HSE run on VRuCoGa (space group P4mm, no. 99) finished: calculated band gap Eg = 0.00 eV